First-principles data

Ba<sub>2</sub>Ga<sub>3</sub>Si (barium gallium silicide) in Fmmm, Ge<sub>Si</sub> center, site fraction 1/4; r²SCAN; mean density of states in a window of roughly ±0.4 eV centred on E<sub>F</sub> 0.415 states/eV per atom
ScPtGaAl intermetallic in Cmc2<sub>1</sub>, Cd<sub>Al</sub> center, site fraction 1/8; TM; mean density of states in a window of roughly ±0.4 eV centred on E<sub>F</sub> 0.427 states/eV per atom
Ti<sub>3</sub>Ga<sub>2</sub>N (titanium gallium nitride) in P4<sub>1</sub>32, P<sub>N</sub> center, site fraction 1/4; GGA-PBEsol; mean density of states in a window of roughly ±0.4 eV centred on E<sub>F</sub> 0.655 states/eV per atom
YCoSb2 in P4/nmm, neutral Y vacancy, 32-atom cell; GGA-PBEsol; mean density of states in a window of roughly ±0.4 eV centred on E<sub>F</sub> 0.626 states/eV per atom; spin polarisation in the vicinity of the Fermi level -5.18 %; total spin moment per cell 5.202 μ_B; maximum atom-resolved spin moment 0.737 μ_B
Hf4ZrSe6Te4 in P3m1; HISS (remark: doubtful: the average over energy may be far from the value at the Fermi level itself, and can even change the other way); mean density of states in a window of roughly ±0.4 eV centred on E<sub>F</sub> 0.057 states/eV per atom
beta-tungsten monoboride in Cmcm, Mo<sub>W</sub> center, site fraction 1/14; HSE06; mean density of states in a window of roughly ±0.4 eV centred on E<sub>F</sub> 0.306 states/eV per atom
Pd<sub>5</sub>CuGa<sub>6</sub> intermetallic in Cmmm; HSE06; mean density of states in a window of roughly ±0.4 eV centred on E<sub>F</sub> 0.245 states/eV per atom
C1 N4 Ti8 in R-3m, Mn<sub>Ti</sub> center (3-fold site), site fraction 1/16; GGA-PBEsol; mean density of states in a window of roughly ±0.4 eV centred on E<sub>F</sub> 0.566 states/eV per atom; spin polarisation in the vicinity of the Fermi level -0.51 %; total spin moment per cell 2.054 μ_B; maximum atom-resolved spin moment 2.072 μ_B
YCuMnGe<sub>2</sub> (yttrium copper manganese germanide) in I-4m2; GGA-PBEsol; mean density of states in a window of roughly ±0.4 eV centred on E<sub>F</sub> 0.546 states/eV per atom; spin polarisation in the vicinity of the Fermi level -20.19 %; maximum atom-resolved spin moment 2.891 μ_B
Sc<sub>10</sub>Ga<sub>3</sub>Bi<sub>3</sub> intermetallic in P-62m, Bi<sub>i</sub><sup>0</sup> center, 32-site supercell; SOGGA; mean density of states in a window of roughly ±0.4 eV centred on E<sub>F</sub> 0.865 states/eV per atom
TiTaRuCo intermetallic in Pmmm, Pd<sub>Co</sub> center, site fraction 1/8; r²SCAN; mean density of states in a window of roughly ±0.4 eV centred on E<sub>F</sub> 0.561 states/eV per atom; spin polarisation in the vicinity of the Fermi level 28.05 %; total spin moment per cell 12.71 μ_B; maximum atom-resolved spin moment 1.669 μ_B
Ni7Sn8 in P2/m; r²SCAN+rVV10; mean density of states in a window of roughly ±0.4 eV centred on E<sub>F</sub> 0.383 states/eV per atom
ordered Hf<sub>0.5</sub>Zr<sub>0.5</sub>SeTe in P3m1, Sc<sub>Zr</sub> center (site 1 of 2), site fraction 1/6; vdW-DF3-opt2; mean density of states in a window of roughly ±0.4 eV centred on E<sub>F</sub> 0.241 states/eV per atom
ordered Ta<sub>0.5</sub>Nb<sub>0.5</sub>Mo<sub>2</sub>P<sub>3</sub> in P-6m2, Mo<sub>Ta</sub><sup>0</sup> center, 48-site supercell; r²SCAN; mean density of states in a window of roughly ±0.4 eV centred on E<sub>F</sub> 0.418 states/eV per atom
Sr<sub>3</sub>Ir<sub>4</sub>Sn<sub>4</sub> intermetallic in I-42m, H<sub>i</sub><sup>0</sup> center, 33-site supercell; MS-PBEl; mean density of states in a window of roughly ±0.4 eV centred on E<sub>F</sub> 0.437 states/eV per atom
Mn<sub>2</sub>TiCrTe<sub>6</sub> (manganese titanium chromium telluride) in R3; r²SCAN; mean density of states in a window of roughly ±0.4 eV centred on E<sub>F</sub> 0.511 states/eV per atom; spin polarisation in the vicinity of the Fermi level 13.61 %; maximum atom-resolved spin moment 4.292 μ_B